DFT results

formula	symmetry	system	method	remark	result
added chlorine atom in amorphous Ta₂N	-	one simulation cell, energetically preferred site, four Ta atoms at 2.44, 2.46, 2.50 and 2.72 Å, ZPE neglected	PBEsol on rescaled r2SCAN geometries	not checked against measurements; a cell of the glass isn't fully settled; a learned potential made the glass	solution energy at the most stable site (per atom, from Cl2 gas) -0.85 eV
a-In–Ga–Zn–O with cation ratio In:Ga:Zn = 5:1:6	-	Zn atom (bonded to 4 O at 1.97 to 2.05 Å) (the higher in coupling of 2 such), pristine structure from quench run 1	DFT (r2SCAN)	such values missed their lab check; a learned potential made the glass	quadrupole coupling C_Q of ⁶⁷Zn 12.7 MHz; field-gradient asymmetry η 0.88
the gas-phase dissociative electron attachment e⁻ + Ir(PH3) → Ir⁻ + PH3	-	-	r2SCAN-D4//ωB97X-D3(BJ)	not checked against measurements	thermochemical threshold energy at 0 K 0.69 eV
one Zn-for-Si substitution 3.1 Å deep in PtSi(011) with Si termination	-	shortest axis b, longest axis c	rev-vdW-DF2	this method missed its lab check on pure metals	substitution energy (Zn taken from solid Zn, Si returned to solid Si) 0.01 eV; segregation energy (from the like site 5.1 Å deep, negative if this site is favored) 0.09 eV
single Cr atom on freestanding 1H-TaS₂ monolayer with an S divacancy formed by removing the top and bottom S atoms of one column	-	at its adsorption site	rev-vdW-DF2	-	Bader charge of Cr 0.60 e; Hirshfeld moment of Cr 3.35 μB; net spin moment 2.12 μB; shortest Cr-S distance 2.32 Å; shortest Cr-Ta distance 2.69 Å
the reaction CH2C(CH2)O* → CH2C(CH)O* + H* on Ir(111)	-	-	harmonic transition-state theory on optB88-vdW//rev-vdW-DF2	the same calculation in rev-vdW-DF2 missed its lab check on barriers	log10 of the forward rate constant in s⁻¹ (200 °C) 3.0; log10 of the forward rate constant in s⁻¹ (300 °C) 4.9; log10 of the forward rate constant in s⁻¹ (400 °C) 6.3; log10 of the backward rate constant in s⁻¹ (300 °C, per site at unit coverages) 7.9
vapor-phase conversion of MoO₂Br₂ and AlH₃ into MoH(O)₂Br and AlH₂Br by exchange of ligands	-	-	ωB97X-D3(BJ)	-	reaction entropy at 298 K and 1 bar 24.3 J/(mol K); zero-point contribution to the reaction enthalpy 4.5 kJ/mol
pair of neutral Fe and Tl atoms in vacuum	-	lowest-energy state found, classical scattering from the repulsive branch, Tl incident on Fe at rest, as a function of laboratory energy	scalar-relativistic r2SCAN	not checked against measurements	nuclear stopping cross section (at 466 eV) 745 eV Å²; nuclear stopping cross section (at 1398 eV) 1390 eV Å²; nuclear stopping cross section (at 4660 eV) 2580 eV Å²; nuclear stopping cross section (at 13979 eV) 4290 eV Å²
decomposition of SiHCl₃* into SiHCl₂* and Cl* over Si/Ti-terminated TiSi₂(131) in the C54 phase (lattice constants ordered a < b < c)	-	-	harmonic transition-state theory on optB88-vdW//rev-vdW-DF2	the same calculation in rev-vdW-DF2 missed its lab check on barriers	log10 of the forward rate constant in s⁻¹ (200 °C) 10.8; log10 of the forward rate constant in s⁻¹ (300 °C) 11.1; log10 of the forward rate constant in s⁻¹ (400 °C) 11.4; log10 of the backward rate constant in s⁻¹ (300 °C, per site at unit coverages) -7.9; log10 of the reaction probability per collision from the gas (300 °C) 0.0
amorphous In-Ga-Zn oxide (In:Ga:Zn = 1:2:1)	-	Zn atom (bonded to 5 O; 2.41 Å from the defect) at interstitial H (charge -1; as a hydroxyl; nearest metals Zn at 2.3 Å, Zn at 2.4 Å, Ga at 2.5 Å, In at 2.7 Å and In at 3.0 Å)	DFT (r2SCAN)	such values missed their lab check; a learned potential made the glass; metals trap two of the electrons, and in HSE06 such forms are almost never as stable as charge +1	quadrupole coupling C_Q of ⁶⁷Zn 16.7 MHz; field-gradient asymmetry η 0.60
Ru	#194	substitutional Pb on the Ru site at the maximum of the generalized stacking fault energy (GSFE) curve for 1/3[11̄00] slip on the (0001) plane	PBEsol on r2SCAN geometries	not checked against measurements; the reference site may not be converged	segregation energy (on the site nearest the fault plane, negative if bound) -0.999 eV
gaseous ScCl2Br	-	name: bromodichloroscandium	ωB97M-V//ωB97X-D3(BJ)	-	change in the cation's energy on relaxing from the neutral's geometry -0.60 eV; change in the anion's energy on relaxing from the neutral's geometry -0.28 eV
adsorbed SiCl₄ on a bare β-Ga₂O₃ (010) surface	-	not dissociated, surface concentration 0.73E14 cm-2	r2SCAN+rVV10	the surface is metastable, as it has a lower form; at best metastable, as a reacted form is lower in r2SCAN+rVV10	net Bader charge on the adsorbate 0.19 e; vacuum level shift on adsorption 0.69 eV
amorphous Al₂O₃ bearing 7.2 fluorine atoms per square nanometer	-	B atom (bonded to 3 Cl, and to O of the surface) of intact adsorbed BCl3, surface coverage 0.90 nm⁻²	r2SCAN ΔSCF on r2SCAN+rVV10 geometries	its lab check passed, but had no case like this; one small patch, and a learned potential made the glass; the surface is metastable, as it has a lower form; partly dissociated, with a bond stretched by over 18%; at best metastable, as a reacted form is lower; a bond of the surface opens	core-level B 1s binding energy (from the vacuum level of the adsorbate-free surface, calibrated to one measured line) 199.44 eV
Si(111), with one F on each top Si atom	-	etch step (*Si)2SiF2 + H2O(g) → (*Si)SiF2(OH) + *SiH (H2O breaking the Si-Si back bond; once the site has reacted with 1 F2), 1.15 nm² cell	rev-vdW-DF2//r2SCAN+rVV10	r2SCAN+rVV10 missed its lab check on barriers; a higher saddle may lie on the way; an adsorbed atom starts beneath the surface; other bonds change too; the saddle covers only a later part of the step; the saddle covers only part of the step	reverse barrier 1.32 eV
a Si dangling bond (backed by three Si) near the interface of La-doped HfO2/SiO2 on Si(001)	-	0.7 Å into the Si from interface 4, the lower (001) face of Si against SiO2	hybrid DFT (HSE06)	one site in one model; this method missed its lab check	isotropic Si-29 hyperfine coupling of the atom with the most spin (charge state 0) -291.7 MHz
SrPt₂As₂	#14	r2SCAN-relaxed structure, b < c < a	PBEsol + Boltzmann transport with a constant mean free path	the same calculation in r2SCAN missed its lab check; so anisotropic that a polycrystal's value can lie far from the mean	apparent carrier density from the size of the mean Hall coefficient at 295 K 9.02 ×10²² cm⁻³; Hall mobility at 295 K per nm of mean free path 0.323 cm²/(V s)
ZnInGaO₄	#160	B_In center, host modeled as ordered, neutral charge state, relaxed off-site geometry similar to B_i + neighboring vacancy, directional avg.	r2SCAN + T-matrix and Boltzmann transport	this method missed its lab check; the real, disordered material conducts heat much less well	lattice thermal conductivity at 300 K (1e17 defects/cm³) 24.7 W/(m K); lattice thermal conductivity at 300 K (1e18 defects/cm³) 24.6 W/(m K); lattice thermal conductivity at 300 K (1e19 defects/cm³) 23.4 W/(m K); lattice thermal conductivity at 300 K (1e20 defects/cm³) 17.3 W/(m K); lattice thermal conductivity at 300 K (1e21 defects/cm³) 8.11 W/(m K)
gaseous SrF2⁺	-	doublet, cation of: strontium difluoride	ωB97X-D3(BJ)	-	Hirshfeld charge on the Sr atom 1.37 e; Hirshfeld charge on each F atom -0.19 e; Hirshfeld spin population on the Sr atom -0.01; Hirshfeld spin population on each F atom 0.50
bare W(110)	-	C atom (in C8H13Pt; bonded to 3 H and Pt, and to W of the surface) of reacted Pt(MeCp)Me3 (split into C8H13Pt (on W) and CH3 (on W)), coverage 0.88 per nm²	r2SCAN+rVV10	other products may be lower	shortest bond length C-H 1.09 Å; longest bond length C-H 1.17 Å; bond length C-Pt 2.12 Å; bond length C-W (to the surface) 2.51 Å; height above the adsorbate-free surface's top heavy atom 2.4 Å
α-quartz SiO2	P3221	As on Si's site next to a vacancy of O, net spin 0 μB at charge +1 and 1 μB at charge 0, in a metastable form at charge 0	DFT (r2SCAN)	one vibration describes it poorly; from an extrapolated curve; such barriers missed their lab check, and real ones can be far lower	classical capture barrier from the configuration-coordinate curves (electron capture at charge +1) 0.11 eV; Marcus capture barrier (electron capture at charge +1) 0.03 eV; Marcus capture barrier (hole capture at charge 0) 0.12 eV
Mo(C₆H₆)₂* → Mo(C₆H₆)* + C₆H₆* on Mo(110) precovered with 4.6 H atoms/nm²	-	surface cell area 1.75 nm²	harmonic transition-state theory on RPBE//rev-vdW-DF2	a lower path, on which other bonds change too, may exist; the path may rise further; only an estimate, as no saddle converged; may be too fast, as any rise to the separated fragments isn't counted	log10 of the forward rate constant in s⁻¹ (200 °C) 2.8; log10 of the forward rate constant in s⁻¹ (300 °C) 4.4; log10 of the forward rate constant in s⁻¹ (400 °C) 5.6
am-In₂O₃	-	In atom (neighbours O at 2.08, 2.09, 2.14, 2.18 and 2.20 Å; nearest metal In at 3.16 Å; 2.32 Å from the defect) at an O vacancy (charge +2; the missing O was bonded to 4 In; nearest metals In at 2.3 Å, In at 2.5 Å, In at 2.5 Å, In at 2.6 Å and In at 3.1 Å)	LAK ΔSCF on r2SCAN geometries	not checked against measurements; a learned potential made the glass; without the cell's charged background, about 0.2 eV higher per unit of positive charge	core-level In 3d binding-energy shift (relative to its element's mean in the defect-free film) 0.21 eV
H₃PO₄-mediated Ga–O bond scission in the Ga₂O₃ model cluster Ga(OH)F(H₂O)-OGa(OH)₂(H₂O) in water	-	with 3 extra explicit water molecules and 1 M etchant, route where the new group first attaches to the metal	ωB97M-V/SMD//B3LYP-D4	this method missed its lab check; the change with temperature is unreliable; the metal has fewer neighbors than in many solids, so may react far more easily than its film; the metal may hold too few waters; ωB97M-V's barriers on metals are below measured ones; forms with a further bridge, which can be much lower, were left out	Gibbs energy barrier at 80 °C (largest rise from the reactants or any minimum reached first) 51.3 kJ/mol; log10 of the Eyring rate per bond in s⁻¹ (80 °C, 1 mol/L of etchant) 5.3; Gibbs energy barrier at 160 °C (largest rise from the reactants or any minimum reached first) 52.3 kJ/mol; log10 of the Eyring rate per bond in s⁻¹ (160 °C, 1 mol/L of etchant) 6.7
hydrogen transfer from CH₃O* to the Sc/Si-terminated ScSi(010) surface (c < a < b axis convention) to give HCHO* and H*	-	-	harmonic transition-state theory on RPBE//rev-vdW-DF2	-	log10 of the forward rate constant in s⁻¹ (200 °C) -0.9; log10 of the forward rate constant in s⁻¹ (300 °C) 1.4; log10 of the forward rate constant in s⁻¹ (400 °C) 3.0; log10 of the backward rate constant in s⁻¹ (300 °C, per site at unit coverages) 5.6
elementary step AlHF* → AlF* + H* at the Al/Co-terminated (110) surface of CoAl	-	-	r2SCAN+rVV10//rev-vdW-DF2	this method puts whole depositions too far uphill; the slab's lower magnetic state isn't used	reaction energy (each species adsorbed separately) -0.13 eV
amorphous hydrogenated silicon with 10 at.% hydrogen content (simulated as H₁₂Si₁₀₈)	-	one H2 molecule, TS geometry at one supercell's bottleneck, centred 2.23 Å from the nearest atom of the empty host, with a closest H–Si contact of 2.25 Å	r2SCAN+rVV10	a learned potential made the glass; for the intact gas, which may also react with the glass; the gas only turns or shifts at the saddle; the barrier is only a lower bound for its path	harmonic wavenumber of the guest with the glass held still (highest mode) 3830 cm-1; harmonic wavenumber of the guest with the glass held still (2nd highest mode) 870 cm-1; harmonic wavenumber of the guest with the glass held still (3rd highest mode) 530 cm-1; harmonic wavenumber of the guest with the glass held still (4th highest mode) 340 cm-1
the gas-phase reaction Cl2 → 2 Cl	-	-	a collision-limit estimate on ωB97M(2)//PBE0-D3(BJ) with Lindemann falloff	not checked against measurements	log10 of an upper bound on the rate constant in s⁻¹ (300 °C, in 100 Pa of N2) -14.1
gaseous Co(acac)2⁺	-	quintet, cation of: bis(acetylacetonato)cobalt	B2GP-PLYP-D3(BJ)//ωB97X-D3(BJ)	-	electronic energy of the singlet relative to the quintet 0.48 eV
2×1-reconstructed Si(001), otherwise H-terminated	-	reaction BCl3(g) → BCl2* + Cl* (dissociative adsorption; BCl2 goes to the Ge atom and Cl to the Si atom) at neighbouring atoms of two dimers in one row (bare Si and bare Ge), 2.36 nm² surface cell	r2SCAN+rVV10	not checked against measurements	reaction energy (from the separated reactants to the product) -2.29 eV
unsupported (100) thin film of polar orthorhombic HfO₂ (space group Pmn21) with a thickness of 3 metal-atom layers	-	indices in the a, b, c = 3.4, 5.1, 3.8 Å setting, adsorbate-free	r2SCAN+rVV10	not checked against measurements	energy of the crystal that it was cut from relative to the bulk monoclinic (P21/c) phase 109.9 meV per cation
bare monoclinic ZrO₂(1̄11) substrate	-	ordered monolayer of the amine C12H27N (R-NH2 → RNH2*, R = dodecyl), 1-molecule cell, 2.25 molecules/nm²	rev-vdW-DF2	-	number of gauche bonds in the tails 0 per cell; mean number of bonds to the surface 1 per molecule; bond length from the molecule's N to the surface's Zr 2.39 Å